[r2SCAN+rVV10 with HSE06 band edges] ThBaBr6 in Pmma, La replacing Ba (La_Ba) (remark: further charges may be stable; Its formation energy is below zero at every Fermi level, so either the crystal takes up this defect in bulk, or a competing phase that would limit it isn't listed): ZPL position for hole capture by a center of charge 0 = 3.22 eV, lattice reorganization energy λ (h⁺ capture, initial q = 0) = 0.57 eV, mean phonon energy Eph for capture of a hole by the 0 charge state = 18 meV, lower bound on the Huang–Rhys factor S for hole capture in charge state 0 = 32.6, classical barrier for nonradiative hole capture in charge state 0 = 3.04 eV, peak photon energy emitted if hole capture by the 0 charge state is radiative = 2.65 eV
[r2SCAN with HSE06 band edges] sulvanite VCu3S4 in P-43m, S-site vacancy (v_S) (remark: further charges may be stable): E_ZPL (electron capture, initial charge +1) = 1.11 eV, Franck-Condon shift dFC for capture of an electron by a center of charge +1 = 0.22 eV, average phonon energy for electron capture in charge state +1 = 18 meV, lower bound on the Huang–Rhys factor S for electron capture in charge state +1 = 12.4, classical barrier for nonradiative electron capture in the +1 charge state = 0.89 eV, emission peak energy for radiative electron capture in charge state +1 = 0.89 eV
[r2SCAN+rVV10 with HSE06 band edges] AlGa2Sb3 in I-4m2, Sb-site vacancy (V_Sb), 2c (0, 0.5, 0.25) (remark: further charges may be stable): ZPL position for hole capture by a center of charge -3 = 0.87 eV, lattice reorganization energy λ (h⁺ capture, initial q = -3) = 0.30 eV, mean phonon energy Eph for capture of a hole by the -3 charge state = 12 meV, lower bound on the Huang–Rhys factor S for hole capture in charge state -3 = 25.7, classical barrier for nonradiative hole capture in charge state -3 = 0.26 eV, peak photon energy emitted if hole capture by the -3 charge state is radiative = 0.56 eV
[r2SCAN with HSE06 band edges] Ho3TbS6 in P21/m, Zr replacing Tb (Zr_Tb) (remark: further charges may be stable): ZPL position for hole capture by a center of charge 0 = 1.49 eV, lattice reorganization energy λ (h⁺ capture, initial q = 0) = 0.30 eV, mean phonon energy Eph for capture of a hole by the 0 charge state = 30 meV, lower bound on the Huang–Rhys factor S for hole capture in charge state 0 = 10.1, classical barrier for nonradiative hole capture in charge state 0 = 1.18 eV, peak photon energy emitted if hole capture by the 0 charge state is radiative = 1.19 eV